Simulation summary

Crystal & Space group & Case & lab value & Theory & Result \\
\hline
orthorhombic perovskite barium metatitanate & - & Ni_{Ti}, with 25% nickel & - & GGA-PBE & cell parameter a 3.951 Å; b-axis length 5.757 Å; unit-cell parameter c 5.819 Å; average distance from the impurity site to the 4 nearest atoms 1.918 Å; atomic volume change ΔΩ/Ω_0 -2.325 % \\
HfZrSe2Te2 & Pm & - & - & PBE+D3(BJ) & cell parameter a 6.362 Å; b-axis length 3.799 Å; unit-cell parameter c 6.578 Å; ρ 7.133 g/cm3; mean nearest-neighbour distance 2.733 Å; ∠(a, c) of the conventional cell 90.02 ° \\
hcp platinum & - & - & Pt (fcc, Fm-3m): density 21.37 g/cm³ & GGA-PBE & cell parameter a 2.760 Å; unit-cell parameter c 4.769 Å; ρ 20.60 g/cm3; mean nearest-neighbour distance 2.760 Å; minimum nearest-neighbour distance 2.760 Å \\
Be3Zn3S4Se2 & Cm & - & - & GGA-PBE & cell parameter a 6.448 Å; b-axis length 11.17 Å; unit-cell parameter c 6.453 Å; ρ 3.860 g/cm3; mean nearest-neighbour distance 2.190 Å; ∠(a, c) of the conventional cell 109.4 ° \\
Ag2CoSn & F-43m & - & - & GGA-PBEsol & cell parameter a 6.354 Å; ρ 10.19 g/cm3; mean nearest-neighbour distance 2.751 Å; minimum nearest-neighbour distance 2.751 Å \\
TaCrAlC & P-3m1 & Ti_{Ta}, with 25% titanium & - & r²SCAN & cell parameter a 2.970 Å; unit-cell parameter c 13.18 Å; average distance from the impurity site to the 3 nearest atoms 2.076 Å; atomic volume change ΔΩ/Ω_0 -0.720 % \\
InGa2Al3P6 & Cm & Si_{Ga}, sublattice concentration 1/6 & - & GGA-PBEsol & cell parameter a 6.741 Å; b-axis length 11.69 Å; unit-cell parameter c 6.734 Å; average distance from the impurity site to the 4 nearest atoms 2.277 Å; atomic volume change ΔΩ/Ω_0 -0.816 % \\
LiAgF2 & R-3m & - & - & GGA-PBEsol & cell parameter a 2.952 Å; unit-cell parameter c 18.63 Å; ρ 5.412 g/cm3; mean nearest-neighbour distance 2.017 Å; minimum nearest-neighbour distance 2.007 Å \\